DFT results

TaW3S4Se4 [Cm] was studied in optB86b-vdW, where its mean density of states in a window of roughly ±0.4 eV centred on E_F equals 0.278 states/eV per atom.

AgSn2Bi [Cmcm] was studied in r2SCAN, where its E_form equals 0.2 eV/atom.